Simulation summary

monoclinic HfO2 (space group P21/c), Ag on Hf's site, charge 0, spin 1/2, about C1 symmetry, nucleus: Hf with 7 O at 2.07 to 2.16 Å, 2.07 Å from the atom with the most spin / DFT-HSE06 (remark: the isotropic part lacks core polarization) / A$_{iso}$(¹⁷⁷Hf): -23.8 MHz / dipolar ¹⁷⁷Hf hyperfine coupling constant T (A∥ = a$_{iso}$ + 2T): 0.65 MHz